Simulation summary

ordered Sb<sub>2</sub>Se<sub>0.5</sub>Te<sub>2.5</sub>, neutral tellurium vacancy (VTe) (site 2 of 3) in a sheet, 20-atom supercell; HSE06@PBE; calculated gap between filled and empty levels 0.434 eV
CdAs<sub>2</sub> (I4<sub>1</sub>22, tetragonal); DFT (LDA); calculated gap between filled and empty levels 0.085 eV
ordered Ge<sub>0.625</sub>Si<sub>0.375</sub> (P3m1, trigonal), gallium replacing germanium (GaGe) (site 2 of 5), with 5% gallium; DFT-PBE; calculated gap between filled and empty levels 0.000 eV
2H-MoS2 (P63/mmc), Bi substituting for Mo, 1 in 8; HSEsol (remark: doubtful: the step to a band edge, which was taken from another method's bands, may not hold here); calculated gap between filled and empty levels 0.000 eV
ordered MoSe<sub>0.5</sub>Te<sub>1.5</sub> (P3m1, trigonal), neutral antisite selenium on the molybdenum sublattice (SeMo) (next to 3 Se and 3 Te), 24-atom supercell; rev-vdW-DF2; calculated gap between filled and empty levels 0.000 eV
Cu2ZnSnS4 (I-4), In substituting for Zn, 1 in 4; DFT (LDA); calculated gap between filled and empty levels 0.000 eV
ordered In<sub>0.5</sub>Ga<sub>0.5</sub>Te (P-6m2, hexagonal); DFT (LDA); calculated gap between filled and empty levels 0.069 eV
KZnAs (P63/mmc), neutral As vacancy, 24-atom cell; DFT-HSE06 (remark: doubtful: the step to a band edge, which was taken from another method's bands, may not hold here); calculated gap between filled and empty levels 0.000 eV